Calculated properties

Crystal	Space group	Theory	Remark	Mean distance from Fe to its nearest neighbour [Å]
LaFeCoAsN	Cmc2_1, orthorhombic	GGA-PBEsol	doubtful	1.766